[GGA-PBEsol] lone Pb ad-atom on Hf(0001): shortest distance to an Hf atom at the most stable adsorption site = 3.04 angstrom, had at the global-minimum site (zero at the clean surface's outermost atom) = 2.43 angstrom, absolute Hirshfeld spin moment of the adatom at its most stable site = 0.00 μ_B, hcp versus fcc hollow energy difference, hcp minus fcc = -0.130 eV